With B3LYP-D4/C-PCM with 12 explicit outer waters, we obtain for the [Ge(C2H4O2)(OH)(H2O)]⁺ cation in water (trigonal pyramidal, singlet, ligand bound by 1 carboxyl O, protonated at carboxyl O; ligand, in any protonation state: acetate) (remark: a species may have a lower form) a mean germanium–carboxyl oxygen bond length of 2.103 Å, a mean germanium–oxygen distance for coordinated OH⁻ of 1.881 Å, an average Ge–O distance to the coordinated water molecules of 1.989 Å, a number of H-bonds donated by the solute to the outer waters of 3 and a nHB accepted from outer-shell waters of 2.